DFT results

Formula & System & Method & Remark & Result \\
\hline
regular Si-Si bond near the SiO$_{2}$/Si$_{0.75}$Ge$_{0.25}$(001) interface with Si$_{0.75}$Ge$_{0.25}$ strained to Si & 1.5 Å into the Si0.75Ge0.25 from interface 1, total charge 0, reaction: Si-Si + HF → Si-F + H-Si & HISS & one path at one site in one model; more than one step, with one saddle converged; not checked against measurements & E$_{TS}$ − E(site⁰) − E(HF, gas) 1.84 eV \\
regular near-interface Si–Si bond in SiO$_{2}$/Si(001) model 2 & 1.9 Å into the Si from interface 1, total charge 0, reaction: Si-Si + HF → Si-F + H-Si & HISS & one path at one site in one model; an end point may not be fully relaxed; not checked against measurements & E$_{TS}$ − E(site⁰) − E(HF, gas) 1.81 eV; energy of the reaction-path end point relative to the neutral site and HF at infinite separation -0.94 eV \\